Q: What does r²SCAN+rVV10 give for melt-quenched amorphous Ge0.35Te0.44Se0.21 (remark: a learned potential made the glass)?
A: The density is 5.07 g/cm^3.